Compound, Symmetry, Functional, Result
pyrite-type PtBi2, -, r²SCAN, unscreened plasma frequency 3.4 eV; r.m.s. band velocity at the Fermi level 0.64 ×10⁶ m/s; logarithmic average phonon frequency ω_log 8.9 meV; Allen–Dynes root-mean-square phonon frequency ω2 11 meV; electron-phonon coupling constant λ times mean square phonon energy 28 meV²; phonon energy at which the cumulative electron-phonon coupling λ(ω) reaches half its total 9.2 meV
LaZr2Pd9, P4/mmm, r²SCAN, unscreened plasma frequency 3.3 eV; r.m.s. band velocity at the Fermi level 0.78 ×10⁶ m/s; logarithmic average phonon frequency ω_log 15 meV; Allen–Dynes root-mean-square phonon frequency ω2 17 meV; electron-phonon coupling constant λ times mean square phonon energy 18 meV²; phonon energy at which the cumulative electron-phonon coupling λ(ω) reaches half its total 16 meV
La-Pd-Hg compound LaPdHg, "P-62m, no. 189", PBEsol + SOC, unscreened plasma frequency 3.2 eV; r.m.s. band velocity at the Fermi level 0.36 ×10⁶ m/s; D(EF) including both spins 0.71 per eV per atom; λ 0.46; electron–phonon transport coupling constant λtr 0.46; energy below which phonons contribute 50% of the transport coupling constant λtr 9.6 meV
CrB-type ZrAl, -, r²SCAN, unscreened plasma frequency 4.5 eV; r.m.s. band velocity at the Fermi level 0.51 ×10⁶ m/s; D(EF) including both spins 0.59 per eV per atom; λ 0.44; electron–phonon transport coupling constant λtr 0.54; energy below which phonons contribute 50% of the transport coupling constant λtr 16 meV
Cr-Pd-Pt compound CrPdPt2, "P4/mmm, no. 123", PBEsol, "plasma energy ħω_p per spin 3.6 eV; DOS at EF per spin channel 0.61 per eV per atom; spin-resolved e–ph coupling parameter, either spin 0.36; transport electron-phonon coupling constant for each spin channel 0.40"
monoclinic Cr3Te4, -, PBEsol, plasma frequency of the majority-spin carriers 2.1 eV; N(EF) for majority spin 0.27 per eV per atom; e–ph coupling parameter λ_maj of majority-spin electrons 0.32; λtr (majority spin) 0.37; Drude plasma energy ħω_p in the minority-spin channel 1.4 eV; N(EF) for minority spin 0.15 per eV per atom
Th-Ni-In compound ThNiIn, "P-62m, no. 189", r²SCAN, unscreened plasma frequency 2.9 eV; r.m.s. band velocity at the Fermi level 0.35 ×10⁶ m/s; D(EF) including both spins 0.56 per eV per atom; λ 0.42; electron–phonon transport coupling constant λtr 0.42; energy below which phonons contribute 50% of the transport coupling constant λtr 10 meV
scandium nickel germanide ScNiGe, "Pnma, no. 62", r²SCAN, unscreened plasma frequency 3.6 eV; r.m.s. band velocity at the Fermi level 0.41 ×10⁶ m/s; D(EF) including both spins 0.44 per eV per atom; λ 0.37; electron–phonon transport coupling constant λtr 0.38; energy below which phonons contribute 50% of the transport coupling constant λtr 18 meV
Ni-Cu compound NiCu, "R-3m, no. 166", PBEsol, "plasma energy ħω_p per spin 3.3 eV; DOS at EF per spin channel 0.86 per eV per atom; spin-resolved e–ph coupling parameter, either spin 0.35; transport electron-phonon coupling constant for each spin channel 0.32"
In2BiTe, R-3m, r²SCAN, unscreened plasma frequency 5.9 eV; r.m.s. band velocity at the Fermi level 1.04 ×10⁶ m/s; D(EF) including both spins 0.37 per eV per atom; λ 0.67; electron–phonon transport coupling constant λtr 0.69; energy below which phonons contribute 50% of the transport coupling constant λtr 8.8 meV
strontium nickel silicide SrNi2Si, "Pmmn, no. 59", r²SCAN, unscreened plasma frequency 4.1 eV; r.m.s. band velocity at the Fermi level 0.59 ×10⁶ m/s; D(EF) including both spins 0.33 per eV per atom; λ 0.16; electron–phonon transport coupling constant λtr 0.16; energy below which phonons contribute 50% of the transport coupling constant λtr 20 meV
scandium bismuth telluride Sc5Bi4Te, "I4/m, no. 87", PBEsol + SOC, a-axis plasma energy 3.1 eV; Drude plasma energy ħω_p in the c direction 3.1 eV
barium niobium oxide Ba4Nb14O23, "Cmmm, no. 65", PBEsol, unscreened plasma frequency 2.2 eV; r.m.s. band velocity at the Fermi level 0.37 ×10⁶ m/s; D(EF) including both spins 0.17 per eV per atom; λ 0.33; electron–phonon transport coupling constant λtr 0.33; energy below which phonons contribute 50% of the transport coupling constant λtr 27 meV
yttrium cobalt carbide YCoC2, "Amm2, no. 38", r²SCAN, unscreened plasma frequency 2.1 eV; r.m.s. band velocity at the Fermi level 0.25 ×10⁶ m/s; D(EF) including both spins 0.33 per eV per atom; λ 0.26; electron–phonon transport coupling constant λtr 0.27; energy below which phonons contribute 50% of the transport coupling constant λtr 31 meV
Ti-Pt-Ga compound TiPt5Ga, "P4/mmm, no. 123", r²SCAN, unscreened plasma frequency 4.1 eV; r.m.s. band velocity at the Fermi level 0.53 ×10⁶ m/s; D(EF) including both spins 0.36 per eV per atom; λ 0.20; electron–phonon transport coupling constant λtr 0.20; energy below which phonons contribute 50% of the transport coupling constant λtr 12 meV
NiAs-type CuSn, -, r²SCAN, a-axis plasma energy 8.6 eV; Drude plasma energy ħω_p in the c direction 7.7 eV